{"compound": "ScZr2N2", "space_group": "Immm", "method": "r2SCAN", "E_surf for the lowest-energy termination of the most easily formed face in the N-rich limit [J m-2]": 1.46, "N-rich-limit work function ϕ of the energetically favoured termination of the easiest-to-form face [eV]": 2.90}
{"compound": "Zr2MoN2", "space_group": "P4/nmm, No. 129", "system": "rich: N", "method": "r2SCAN", "E_surf for the lowest-energy termination of the most easily formed face in the N-rich limit [J m-2]": 1.39, "N-rich-limit work function ϕ of the energetically favoured termination of the easiest-to-form face [eV]": 1.54}
{"compound": "Sr3WN3", "space_group": "P63/m", "method": "r2SCAN", "E_surf for the lowest-energy termination of the most easily formed face in the N-rich limit [J m-2]": 0.59, "N-rich-limit work function ϕ of the energetically favoured termination of the easiest-to-form face [eV]": 2.50}
{"compound": "ZrNb2N4", "space_group": "Cmcm", "method": "r2SCAN", "E_surf for the lowest-energy termination of the most easily formed face in the N-rich limit [J m-2]": 1.11, "N-rich-limit work function ϕ of the energetically favoured termination of the easiest-to-form face [eV]": 3.93}
{"compound": "Sc5Hf3N8", "space_group": "R-3m, No. 166", "system": "rich: N", "method": "r2SCAN", "E_surf for the lowest-energy termination of the most easily formed face in the N-rich limit [J m-2]": 1.53, "N-rich-limit work function ϕ of the energetically favoured termination of the easiest-to-form face [eV]": 1.94}
{"compound": "Y2ZrN", "space_group": "Immm, No. 71", "method": "r2SCAN", "E_surf for the lowest-energy termination of the most easily formed face in the N-rich limit [J m-2]": 1.01, "N-rich-limit work function ϕ of the energetically favoured termination of the easiest-to-form face [eV]": 2.98}
{"compound": "Zr3N2", "space_group": "R-3c, No. 167", "method": "r2SCAN", "E_surf for the lowest-energy termination of the most easily formed face in the N-rich limit [J m-2]": 1.93}
{"compound": "HfTaN", "space_group": "P-3m1", "system": "rich: N", "method": "r2SCAN", "E_surf for the lowest-energy termination of the most easily formed face in the N-rich limit [J m-2]": 2.55, "N-rich-limit work function ϕ of the energetically favoured termination of the easiest-to-form face [eV]": 4.57}
{"compound": "ZrTa2N4", "space_group": "Cmcm, No. 63", "method": "r2SCAN", "E_surf for the lowest-energy termination of the most easily formed face in the N-rich limit [J m-2]": 1.55, "N-rich-limit work function ϕ of the energetically favoured termination of the easiest-to-form face [eV]": 3.63}
{"compound": "Ti4N3", "space_group": "R-3m, No. 166", "method": "r2SCAN", "E_surf for the lowest-energy termination of the most easily formed face in the N-rich limit [J m-2]": 1.72}
{"compound": "Zr4AlN2", "space_group": "Cmcm, No. 63", "method": "r2SCAN", "E_surf for the lowest-energy termination of the most easily formed face in the N-rich limit [J m-2]": 1.70, "N-rich-limit work function ϕ of the energetically favoured termination of the easiest-to-form face [eV]": 3.63}